Computed values

When a surface P atom (bonded to 3 In, and to Ti of the adsorbate; 0.3 Å below the adsorbate-free surface's top heavy atom) beside the adsorbed product of the step TiCl4 → TiCl3* + Cl* on clean InP(110) (coverage 0.68 × 10¹⁴ cm⁻²) is calculated with r²SCAN ΔSCF on r²SCAN+rVV10 geometries (remark: its lab check passed, but had no case like this; the product may have lower forms), the P 2p3/2 BE (vs. E$_{vac}$ of the adsorbate-free surface, one-point calibration to experiment) is 133.67 eV, the binding energy offset of the phosphorus 2p3/2 photoemission peak from the substrate's own peak is 0.35 eV, the P 2p3/2 CLS in the initial-state approximation, relative to the substrate peak is 0.16 eV and the final-state relaxation term in BE(P 2p3/2) − BE(substrate P 2p3/2) is 0.19 eV.